Task: estimate the r2SCAN+U result for GdPuO4 (I41/amd).
Answer: net magnetic moment μ 1.7 Bohr magnetons per atom